Crystal  Symmetry  Case  Theory  Result
Ba₂CdS₃  Pnma  sheared by +5.4% between the [100] and [001] axes  rev-vdW-DF2  strain energy per atom 6.530 meV/atom; shear stress 1.333 GPa
CoCuS₂Y₄  Amm2  +3% biaxial strain in (001), no Poisson relaxation  SevenNet-0 (machine-learned potential)  strain energy per atom 20.77 meV/atom; average in-plane stress (σxx + σyy)/2 (tensile > 0) 4.967 GPa
Cu₄O₆PbSr  C2/m  uniaxial strain ε = -4.5% along [100]  GAM  strain energy per atom 15.13 meV/atom; stress along the uniaxial loading direction (positive for tension) -7.609 GPa
stannite-type CdCu₂SnTe₄  -  (110) biaxial strain, ε = -1.2%  BEEF-vdW  strain energy per atom 2.070 meV/atom; average in-plane stress (σxx + σyy)/2 (tensile > 0) -0.839 GPa